First-principles data

SrAg2MnV2O8 (C2/c) was studied in Meep, on r²SCAN+U with the gap of HSE06, where its wire grid polarizer contrast ratio at 193 nm equals 31.6 dB and its wire-grid transmittance T at λ = 193 nm equals 30 %.
Mn3SnH (No. 221) (j: 0.3, double counting: fixed, bands: r2scan, kelvin: 600) was studied in r²SCAN+DMFT at 600 K with J = 0.3 eV and a fixed double counting, paramagnetic, with an assumed rate for phonons, where its DMFT resistivity in the paramagnetic state at 600 K equals 89 μΩ·cm.
Within a fit to the RPA's screening (on r²SCAN's bands), BaZnGeSe4 (No. 40) is found to have a reciprocal screening length of 1.18 Å⁻¹.
Within the Boltzmann equation for a metal (on r²SCAN's electron-phonon coupling, with PBEsol's spin-orbit correction), TiVSnC (No. 164) is found to have an electron mean free path λ at 300 K (r2SCAN, with any SOC correction) of 7.0 nm, a phonon contribution to the electrical resistivity at 300 K at the r2SCAN level, with any spin-orbit coupling (SOC) correction included of 22.79 μΩ·cm, a r2SCAN resistivity of a square wire of width 8 nm at 300 K, including any spin-orbit correction of 25.7 μΩ·cm, a Drude relaxation time at 300 K of 13.7 fs, a resistivity anisotropy ρ_max/ρ_min (r2SCAN, with any spin-orbit correction) of 6.43 and a r2SCAN electron-phonon resistivity at 300 K in the lowest-resistivity direction, including any SOC correction of 16.38 μΩ·cm.
Fe2Co3Al (P-3m1) was studied in r2SCAN meta-GGA, where its net magnetization equals 1.67 μB/atom.
Within Meep, on r²SCAN, Zr2N (P42/mnm) is found to have a wire grid polarizer contrast ratio at 365 nm of 25.3 dB and a wire-grid transmittance T at λ = 365 nm of 65 %.
Within the Bethe-Salpeter equation for an X-ray absorption spectrum (on r²SCAN's bands), (N2Se2S)(CF3SO3) (P21/c) (remark: at one of N's 2 sites) is found to have a Bethe–Salpeter N 1s photoabsorption cross section at the lowest-energy peak of 3.78 Mb.
Within DD-RSH-CAM with spin-orbit coupling, Y2Hf2O5Se2 (No. 139) is found to have a calculated minimum direct energy gap less the fundamental gap with the dielectric-dependent range-separated hybrid DD-RSH-CAM of 0.00 eV.
Within r²SCAN, from the optical spectrum, Sc4InN3 (P63/mmc) is found to have a free-carrier plasma frequency ωp of 3.82 eV.
Cd2ZnTe3 (No. 9) was studied in DD-r²SCANH with spin-orbit coupling, where its calculated bandgap equals 1.69 eV.
ScHf2Sn (No. 63) was studied in r²SCAN, from the Fermi surface, where its average plasma frequency equals 2.90 eV.
CuHg2AlS4 (No. 121) (wavelength: 940, thickness: 600, diameter: 5, bias: 1.2, gap: HSE06, bands: hse06) was studied in a photodiode's simulation (drift-diffusion, with HSE06's gap and carriers and r²SCAN's spectrum), where its quantum efficiency at a wavelength of 940 nm equals 0.00 % and its bandwidth-efficiency product equals 0.00 GHz.
Within r2SCAN meta-GGA, Mn5Ir (No. 65) is found to have a ΔEf of -0.23 eV/atom.
SrLaTa2O3N3 (No. 1) was studied in r2SCAN meta-GGA, where its lattice thermal conductivity along the a axis at 300 K from the Boltzmann transport equation with r2SCAN equals 2.72 W/(m K), its b-axis lattice thermal conductivity at 300 K from the Boltzmann transport equation with r2SCAN equals 2.78 W/(m K), its lattice contribution to the c-axis thermal conductivity at 300 K from Boltzmann transport theory at the r2SCAN level equals 2.39 W/(m K), its Λ50 at 300 K (phonon BTE, r2SCAN) equals 3.5 nm, its isotopically pure average lattice thermal conductivity at 300 K (r2SCAN, BTE) equals 2.63 W/(m K) and its proportion of heat-carrying phonon scattering due to four-phonon interactions in an r2SCAN BTE calculation at 300 K equals 13.7 %.
CuAlTe2 (No. 122) was studied in r2SCAN meta-GGA, where its κL along the highest-κ direction at 300 K (r2SCAN, BTE) equals 9.80 W/(m K).
YRe2SiC (No. 62) was studied in DFT (PBEsol), where its ΔEf equals -0.51 eV/atom.
Within strained cells' levels (r²SCAN, without spin-orbit coupling), Ga4GeSb2Se (I-4) (temperature: 600, bands: hse06, carriers: electrons, doping: 19) is found to have a deformation potential Ξ of the conduction band of 5.9 eV.
Within r²SCAN+rVV10, RbAuTe2 (No. 127) is found to have a net magnetization of 0.00 μB/atom.
Co2RuGa (No. 225) was studied in r2SCAN meta-GGA, where its ΔEf equals -0.08 eV/atom.
Within r2SCAN meta-GGA, InGa3Se4 (P63mc) is found to have a ΔEf of -0.67 eV/atom.
Cu2MgSiSeS3 (Cm) was studied in r²SCAN+rVV10 with independent particles and HSE06's gap, where its polarization anisotropy of the absorption onset equals 0.30 eV, its high-frequency dielectric constant ε∞ in the independent-particle approximation equals 6.01, its maximum theoretical power conversion efficiency (PCE) of a solar absorber layer 500 nm thick equals 6.2 % and its absorption coefficient at 589 nm equals 0.00 per μm.
Within r²SCAN+U, MnFe3Nb8O24 (No. 3) is found to have a cell volume per atom of 11.6 Å3/atom.
Within r2SCAN meta-GGA, MnAu2GeS4 (I-4) is found to have a maximum local magnetic moment of 4.16 Bohr magnetons, a spontaneous magnetization of 0.00 T and an E(lowest non-FM order) − E(FM) of -11 meV per magnetic atom.
Within anisotropic Eliashberg theory in r²SCAN, ordered Ti2Ga0.5Al2.5 (No. 83) (spin-orbit: if heavy) is found to have an anisotropic Migdal–Eliashberg critical temperature Tc (r²SCAN, SOC-corrected where applicable) of 0.0 K.